Nb2N (diniobium nitride) (P-31m, No. 162), point defect Cl(i), another low-energy site, Cl takes the site of one N and kicks it out, Cl with 6 Nb neighbors and 0.04 Å from the nearest ideal N site, host N off-lattice by r2SCAN+rVV10 on rescaled r2SCAN geometries (remark: not checked against measurements; the lowest interstitial has a host atom off its site, which may take a high barrier to reach) -> ΔE without ZPE vs. the lowest-energy r2SCAN site (Cl next to 6 Nb and 1 N, host N off-lattice) 0.02 eV